Calculations on amorphous Si16Ge8S49.4Se26.6 with r2SCAN+D3 (remark: a learned potential made the glass) yield an energy of formation per atom of -0.325 eV per atom.
Calculations on a-As26Ge21Se10Te43 with r2SCAN+rVV10 (remark: a learned potential made the glass; this method failed its lab check; its conductivities tend to be low) yield a κAF at 300 K of 0.136 W m⁻¹ K⁻¹ and an α(300 K) of 0.107 mm²/s.
With r2SCAN with HSE06's shift, we obtain for amorphous Si84Al16 oxynitride with 62% N (remark: a learned potential made the glass) a calculated optical gap E_opt from Tauc extrapolation of 5.117 eV and an index of refraction (n) for 633 nm light of 1.838.
Calculations on a-Al0.56Lu0.33Si0.11OxNy (N/(N+O) = 0.5) with r2SCAN+rVV10 (remark: a learned potential made the glass; this method failed its lab check; its conductivities tend to be low) yield a 100 K thermal conductivity by the Allen-Feldman (AF) method of 0.319 W m⁻¹ K⁻¹, a 150 K thermal conductivity by the Allen-Feldman (AF) method of 0.490 W m⁻¹ K⁻¹, a 200 K thermal conductivity by the Allen-Feldman (AF) method of 0.628 W m⁻¹ K⁻¹, a 250 K thermal conductivity by the Allen-Feldman (AF) method of 0.731 W m⁻¹ K⁻¹, a 400 K thermal conductivity by the Allen-Feldman (AF) method of 0.908 W m⁻¹ K⁻¹ and a 500 K thermal conductivity by the Allen-Feldman (AF) method of 0.966 W m⁻¹ K⁻¹.
Calculations on amorphous Si78Al22 oxynitride with 55% N with r2SCAN+rVV10 (remark: a learned potential made the glass; this method failed its lab check; its conductivities tend to be low) yield a 600 K thermal conductivity by the Allen-Feldman (AF) method of 1.53 W m⁻¹ K⁻¹.
Calculations on a-B0.31Si0.26Al0.24Ti0.19O1.725 with r2SCAN+rVV10 (remark: a learned potential made the glass) yield a density ρ of 2.564 g/cm3, an E of 65.513 GPa, a mean cationic coordination number ⟨CN⟩ of 3.936, an average bond distance of 1.658 Å and a ΔE_form of -2.922 eV per atom.
Calculations on amorphous La54Y24Al22 oxynitride with 48% N with r2SCAN+rVV10 (remark: a learned potential made the glass; this method failed its lab check; its conductivities tend to be low) yield a 600 K thermal conductivity by the Allen-Feldman (AF) method of 0.793 W m⁻¹ K⁻¹.
With DFT (r2SCAN), we obtain for a substitutional silver impurity at the zirconium site (Ag_Zr) in a-Zr0.3333O0.6667 (mean value for the sites sampled) (remark: the same calculation in HSE06 failed its lab check; a learned potential made the glass) an acceptor level (0/−) above Ev of 0.32 eV, a double acceptor level (−/2−) above Ev of 1.32 eV and a triple acceptor level (2−/3−) above Ev of 1.74 eV.
Calculations on a-Si0.55Y0.3La0.15OxNy (N/(N+O) = 0.36) with DFT (r2SCAN) (remark: a learned potential made the glass) yield an energy of formation per atom of -2.605 eV per atom.
Calculations on a-B0.6C0.4 (mass density 1.971 g cm⁻³) with DFT (r2SCAN) (remark: a learned potential made the glass) yield a static dielectric constant ε0 of 13.670.
With r2SCAN+rVV10, we obtain for a-Zn0.79In0.13Mg0.08O1.065 (remark: a learned potential made the glass) an isochoric specific heat capacity from harmonic phonons at 100 K of 0.225 J/g·K, an isochoric specific heat capacity from harmonic phonons at 150 K of 0.322 J/g·K, an isochoric specific heat capacity from harmonic phonons at 200 K of 0.395 J/g·K, an isochoric specific heat capacity from harmonic phonons at 250 K of 0.447 J/g·K, an isochoric specific heat capacity from harmonic phonons at 300 K of 0.483 J/g·K and an isochoric specific heat capacity from harmonic phonons at 400 K of 0.528 J/g·K.
Calculations on Ni on In's site in amorphous InGaZnO4 (mean over sites) with hybrid DFT (HSE06) (remark: this method missed its lab check; a learned potential made the glass; often inside a band) yield a vertical charge transition level above the VBM, charge 0 to -1 of 2.71 eV and a vertical transition level (0 → -1), depth below the conduction band minimum of -0.02 eV.
Calculations on a missing yttrium atom (v_Y) in a-Y0.4O0.6 (site average, EF = 0 at the VBM, chemical potential of Y set to hcp bulk) with DFT (r2SCAN) (remark: the same calculation in HSE06 failed its lab check; a learned potential made the glass) yield a formation energy of the defect with charge -1 of 11.82 eV, a formation energy of the defect with charge -2 of 12.79 eV and a formation energy of the defect with charge -3 of 13.72 eV.
With DFT (r2SCAN), we obtain for a substitutional europium impurity at the silicon site (Eu_Si) in a-Si0.3333O0.6667 (mean over sites, Fermi level at the valence band's top, against distorted bcc Eu and Si) (remark: the same calculation in HSE06 failed its lab check; a learned potential made the glass) a formation energy of the defect with charge 0 of 3.95 eV, a formation energy of the defect with charge -1 of 5.53 eV and a formation energy of the defect with charge -2 of 11.39 eV.
Calculations on a-Si0.56Al0.44O1.78 with DFT (r2SCAN) (remark: a learned potential made the glass) yield an energy of formation per atom of -2.969 eV per atom.
Calculations on a-Ta0.56Ti0.44O2.28 with r2SCAN+rVV10 (remark: a learned potential made the glass) yield an isochoric specific heat capacity from harmonic phonons at 500 K of 0.453 J/g·K and an isochoric specific heat capacity from harmonic phonons at 600 K of 0.470 J/g·K.
Calculations on a-Ge5S71Se24 with r2SCAN+rVV10 (remark: a learned potential made the glass; its conductivities tend to be high) yield a κ_min (Cahill-Pohl, 300 K) of 0.28 W m⁻¹ K⁻¹, a high-T Cahill-Watson-Pohl minimum thermal conductivity of 0.29 W m⁻¹ K⁻¹, a longitudinal sound velocity of 2.32 km s⁻¹ and a transverse acoustic velocity of 1.23 km s⁻¹.
With r2SCAN+rVV10, we obtain for a-Zn0.51Ge0.3W0.19O1.68 (remark: a learned potential made the glass; this method failed its lab check; its conductivities tend to be low) a 100 K thermal conductivity by the Allen-Feldman (AF) method of 0.394 W m⁻¹ K⁻¹, a 150 K thermal conductivity by the Allen-Feldman (AF) method of 0.497 W m⁻¹ K⁻¹, a 200 K thermal conductivity by the Allen-Feldman (AF) method of 0.562 W m⁻¹ K⁻¹, a 250 K thermal conductivity by the Allen-Feldman (AF) method of 0.607 W m⁻¹ K⁻¹, a 400 K thermal conductivity by the Allen-Feldman (AF) method of 0.681 W m⁻¹ K⁻¹ and a 500 K thermal conductivity by the Allen-Feldman (AF) method of 0.706 W m⁻¹ K⁻¹.
With DFT (r2SCAN), we obtain for Al5Co81Nb14 amorphous alloy (remark: a learned potential made the glass) an isochoric specific heat capacity from harmonic phonons at 500 K of 0.390 J/g·K and an isochoric specific heat capacity from harmonic phonons at 600 K of 0.393 J/g·K.
Calculations on a-Ta0.52Ba0.19Ti0.17Ge0.12O2.07 with r2SCAN+rVV10 (remark: a learned potential made the glass; this method failed its lab check; its conductivities tend to be low) yield a 100 K thermal conductivity by the Allen-Feldman (AF) method of 0.324 W m⁻¹ K⁻¹, a 150 K thermal conductivity by the Allen-Feldman (AF) method of 0.429 W m⁻¹ K⁻¹, a 200 K thermal conductivity by the Allen-Feldman (AF) method of 0.505 W m⁻¹ K⁻¹, a 250 K thermal conductivity by the Allen-Feldman (AF) method of 0.561 W m⁻¹ K⁻¹, a 400 K thermal conductivity by the Allen-Feldman (AF) method of 0.656 W m⁻¹ K⁻¹ and a 500 K thermal conductivity by the Allen-Feldman (AF) method of 0.688 W m⁻¹ K⁻¹.
Calculations on a substitutional zinc impurity at the aluminum site (Zn_Al) in a-Al0.4O0.6 (mean value for the sites sampled) with hybrid DFT (HSE06) (remark: this method missed its lab check; a learned potential made the glass) yield a vertical charge transition level above the VBM, charge 0 to -1 of 2.51 eV and a vertical transition level (0 → -1), depth below the conduction band minimum of 3.00 eV.
With DFT (r2SCAN), we obtain for B19Fe67Nb7Ti7 amorphous alloy (remark: a learned potential made the glass; this method failed its lab check) a phonon thermal conductivity at 300 K of 0.83 W m⁻¹ K⁻¹.
With hybrid DFT (HSE06), we obtain for a substitutional tellurium impurity at the aluminum site (Te_Al) in a-La0.2Al0.2O0.6 (mean value for the sites sampled) (remark: this method failed its lab check; a learned potential made the glass) a transition level (3+/+) above Ev of 1.61 eV and a transition level (3+/+) below Ec of 3.66 eV.
With r2SCAN+rVV10, we obtain for a-In0.39Ga0.35Zn0.26O1.37 (remark: a learned potential made the glass) an isochoric specific heat capacity from harmonic phonons at 100 K of 0.192 J/g·K, an isochoric specific heat capacity from harmonic phonons at 150 K of 0.278 J/g·K, an isochoric specific heat capacity from harmonic phonons at 200 K of 0.344 J/g·K, an isochoric specific heat capacity from harmonic phonons at 250 K of 0.392 J/g·K, an isochoric specific heat capacity from harmonic phonons at 300 K of 0.427 J/g·K and an isochoric specific heat capacity from harmonic phonons at 400 K of 0.470 J/g·K.